First-principles data

Ni<sub>7</sub>Rh (Fm-3m) (-1.6% (001) biaxial strain) was studied in PBEsol, where its strain energy equals 5.577 meV per atom and its direction-averaged in-plane stress σ<sub>ip</sub> (positive for tension) equals -5.045 GPa.
Within HISS, CaIn<sub>2</sub>Sb (P4/mmm) (3 GPa) is found to have an average volume per atom of 25.4 A^3/atom.
Within r²SCAN, CuO<sub>6</sub>Pb<sub>2</sub>W (Fm-3m) is found to have an average volume per atom of 12.7 A^3/atom.
MoReS<sub>2</sub>Te<sub>2</sub> (Imm2) (+1.6% (001) biaxial strain) was studied in rSCAN, where its N(E) within ~0.4 eV of E<sub>F</sub> equals 0.422 states/eV per atom.
Within PBEsol+DMFT, Co<sub>2</sub>FeTi<sub>2</sub> (Immm) (-2% strain applied along the [001] axis) is found to have a maximum long-time d-shell magnetic moment in the paramagnetic phase of 1.034 μ_B, a highest instantaneous on-site magnetic moment of the d electrons of 2.010 μ_B and a quasiparticle mass enhancement factor m*/m<sub>b</sub> of 1.889.
Within LAK, Al<sub>2</sub>Cu<sub>2</sub>IrNi<sub>2</sub>Pt (P-4m2) is found to have a calculated energy band gap of 0.00 eV.
Within HSE06, ordered Cs<sub>0.5</sub>Rb<sub>1.5</sub>PBr<sub>5</sub> (Pmm2) is found to have a bulk modulus B of 9 GPa.
Within HSE06, ordered Ta<sub>0.5</sub>Nb<sub>0.5</sub> (I4<sub>1</sub>/amd) is found to have a calculated energy band gap of 0.00 eV.